Computed values

Task: estimate the r²SCAN result for TaIr (Pnma).
Answer: intrinsic resistivity at 300 K 52.7 μΩ-cm

Q: What does PET-OMAD-S (machine-learned potential) give for BaLaRh2Ge2 (P4mm)?
A: The lowest zone-centre optic mode frequency (negative when imaginary) is 74.99 cm^-1.

Q: What does PBEsol+D3(BJ) give for cubic Ca3Cd (Pm-3m) (remark: doubtful)?
A: The mean Fermi speed is 2.485 10⁵ m/s.

Task: estimate the RPA@r2SCAN result for rhombohedral BTe (R-3m).
Answer: ΔHf 0.07 eV atom⁻¹

Task: estimate the SevenNet-l3i5 (machine-learned potential) result for trigonal Ca2N2Sr (P-3m1).
Answer: ΔHf -0.69 eV atom⁻¹

Q: What does r²SCAN give for tetragonal PtRh (P4/mmm)?
A: The lowest zone-centre optic mode frequency (negative when imaginary) is 160.1 cm^-1.

Q: What does LDA (VWN) give for trigonal HfS2Te2Zr (P-3m1) ((0001) biaxial strain, ε∥ = +1.5%, ε⊥ = 0)?
A: The calculated energy band gap is 0.00 eV.

Q: What does SCAN+rVV10 give for KHClI (Pm)?
A: The volume is 35.1 Å3/atom.

Task: estimate the r²SCAN result for Au2AgIn2Sn (P-4m2) (-2.25% biaxial strain in the (001) plane).
Answer: lowest zone-centre optic mode frequency (negative when imaginary) 38.62 cm^-1

Q: What does DFT-LDA give for monoclinic F4SbTl (C2)?
A: The calculated Eg (direct) is 4.125 eV.

Q: What does DFT-LDA give for LiAgAl2S4 (I-42m)?
A: The average high-frequency dielectric constant is 5.174, the static refractive index n(0) averaged over directions is 2.275 and the optical anisotropy Δn (ne − no) is 0.034.

Q: What does rVV10 give for CsLaTe2 (R3m)?
A: The electron effective mass m* is 0.61 m_0.